r2SCAN+rVV10 run on WS2 (No. 194), 2H polytype, in shear on (0001) along [2-1-10], other stresses relaxed finished: shear modulus (at small strain) = 16.7 GPa
r2SCAN meta-GGA run on Ru (Fm-3m), in shear on (111) along [1-10], other stresses relaxed finished: shear modulus (at small strain) = 153 GPa